Simulation summary

VGeP (space group I4mm) was studied in SCAN, where its density of states within about 0.2 eV of the Fermi level equals 0.404 states/eV per atom and its mean Fermi velocity equals 3.138 10⁵ m/s.

HfGeO$_4$ (space group I$\bar{4}$m2) was studied in revTPSS, where its mean electron effective mass equals 0.48 m_e.

Within r2SCAN, BaSrCdCl$_6$ (space group Imm2) (remark: without LO-TO splitting) is found to have a highest zone-center phonon frequency of 224 cm-1.

BaSrICl$_3$ (space group R3m) was studied in DD-r²SCANH, where its calculated smallest direct gap equals 7.334 eV.